First-principles data

Crystal & Space group & System & Method & Result & expt. \\
\hline
beta-V2N & P-31m & - & r2SCAN+rVV10 & enthalpy of formation -1.14 eV/atom & formation enthalpy -264.5 kJ/mol (298 K) \\
Ba3 Cd1 S4 & I4̄3m & - & HSEsol & theoretical band gap 3.10 eV & - \\
BaYMn2O6 & Pmma & - & PBE & volumetric mass density 6.16 g/cm³; ΔE vs. competing phases 92 meV per atom; cohesive energy 5.66 eV/atom; DOS at EF 0.12 per eV per atom & - \\
Ac1 Br1 Co1 & P3̄m1 & - & r2SCAN+rVV10 & volumetric mass density 7.03 g/cm³; ΔE vs. competing phases 83 meV per atom; cohesive energy 4.44 eV/atom; DOS at EF 0.38 per eV per atom & - \\
Ba3 Hf2 Np2 O13 & I4/mmm & - & r2SCAN & magnetic moment 0.00 Bohr magnetons per atom & - \\
F3 Fe2 O1 & Amm2 & - & r2SCAN+U & magnetic moment 0.17 Bohr magnetons per atom & - \\
Li4 O8 Ti3 & C2/m & - & r2SCANh & magnetic moment 0.00 Bohr magnetons per atom & - \\
Li2MgZr2Cd & P3m1 & - & r2SCAN & enthalpy of formation 0.00 eV/atom & - \\
Rb2LiCuCl6 & Fm-3m & - & r2SCAN+rVV10 & magnetic moment 0.00 Bohr magnetons per atom & - \\
U2CP & R-3m & - & r2SCAN & enthalpy of formation -0.71 eV/atom & - \\
Au2 Gd1 In1 & Fm3̄m & - & r2SCAN & G-modulus 21 GPa; elastic modulus (E) 58 GPa & - \\
Na2MnF5 & P4/mcc & - & r2SCAN+U & magnetic moment 0.00 Bohr magnetons per atom & - \\
ordered Rb₁.₂₅K₀.₇₅O & Pm & - & r2SCAN & magnetic moment 0.00 Bohr magnetons per atom & - \\
PdRhTe2Br2 & C2/m & - & r2SCAN+rVV10 & volumetric mass density 6.87 g/cm³; cohesive energy 3.51 eV/atom; DOS at EF 0.068 per eV per atom & - \\
Cs1 Se2 Tl1 & I4/mcm & - & r2SCAN+rVV10 & volumetric mass density 6.16 g/cm³; ΔE vs. competing phases 11 meV per atom; cohesive energy 2.97 eV/atom & - \\
Al1 Br4 Nb1 Se4 & P1̄ & - & r2SCAN+rVV10 & magnetic moment 0.00 Bohr magnetons per atom & - \\
Ge1 Ir1 Sc1 & Pnma & - & r2SCAN & bulk modulus 166 GPa & - \\
Be1 I1 La2 Ni1 & P6̄m2 & - & r2SCAN+rVV10 & enthalpy of formation -0.72 eV/atom & - \\
zircon-type ScPO₄ & I4₁/amd & - & r2SCAN+rVV10 & enthalpy of formation -3.23 eV/atom & - \\
B2 Be1 H2 O5 & C2 & - & r2SCAN0 & magnetic moment 0.00 Bohr magnetons per atom & - \\
Au1 Si1 Yb1 & P6₃/mmc & - & r2SCAN & theoretical band gap 0.00 eV & - \\
Ba2MoO4 & I4/mmm & - & r2SCAN+U & mean atomic volume 16.0 Å³/atom & - \\
Fe1 S1 & P6₃mc & - & r2SCAN & enthalpy of formation -0.47 eV/atom & Fe1 S1 (α, iron-rich pyrrhotite): formation enthalpy -100 kJ/mol \\
Cu4 La1 Mn3 O12 & R3̄ & - & PBE & magnetic moment 0.29 Bohr magnetons per atom & - \\
ordered CrSeBr₀.₅Cl₀.₅ & P3m1 & transition: Curie & r2SCAN+rVV10 fit to orders & θCW (fit to energies of magnetic configurations) 546 K; spin-wave bandwidth from exchange constants fitted to magnetic orderings 145 meV & - \\
O4 S1 Sr1 & F4̄3m & - & r2SCAN & volumetric mass density 3.36 g/cm³; ΔE vs. competing phases 254 meV per atom; cohesive energy 4.86 eV/atom & O4 S1 Sr1 (Pnma): density 3.96 g/cm³ (288 to 298 K) \\
Cs1 K1 O3 Sn2 & R32 & start: HSE06 & derived from G0W0 from HSE06 & Eg(G0W0) − Eg(HSE06) 0.98 eV & - \\
O3 Ta2 Ti1 & P4/mmm & - & PBE & volumetric mass density 10.37 g/cm³; ΔE vs. competing phases 43 meV per atom; cohesive energy 7.33 eV/atom; DOS at EF 0.18 per eV per atom & - \\
K2PdF4 & P4/mmm & - & r2SCAN+rVV10 & magnetic moment 0.00 Bohr magnetons per atom & - \\
B4 Co2 Gd1 Ni2 & P4₂mc & - & r2SCAN & G-modulus 85 GPa; elastic modulus (E) 227 GPa & - \\
Ba1 Pd1 S3 & P6₃/mmc & - & HSE06 & theoretical lowest direct bandgap 0.96 eV & - \\
Be1 Re3 Si2 Ta3 & P6̄2m & - & r2SCAN & mean atomic volume 14.2 Å³/atom & - \\